DFT results

A Zn atom (bonded to 4 O at 1.93 to 2.10 Å) in low-density a-InGaZnO4 (ρ = 4.75 g/cm³) (quenched sample no. 4, free of defects) was studied in r2SCAN with semicore states (remark: such values missed their lab check; a learned potential made the glass; the sign means little, as η is near 1), where its ⁶⁷Zn quadrupole coupling constant (C_Q) equals 27.3 MHz.